Task: estimate the RPBE result for tungsten substituting for Al at the Σ3 (112)[1$\bar{1}$0] symmetric tilt grain boundary in L1₂ Al$_{3}$Sc (segregant areal density 0.61 nm^-2) (remark: not checked against measurements).
Answer: minimum E$_{seg}$ with respect to an equivalent bulk Al$_{3}$Sc site (negative if bound) -0.45 eV